First-principles data

We ran PBEsol on a neutral Cu-on-Fe antisite in Ti2FePt2CuAl2 (space group P-4m2) (32-atom cell) and found that its electronic density of states near the Fermi level (within about 0.4 eV) is 0.508 states/eV per atom, its spin polarisation in the vicinity of the Fermi level is 17.10 %, its total magnetization of the cell is 3.95 μB and its highest spin magnetic moment among all atomic sites is 1.571 μB.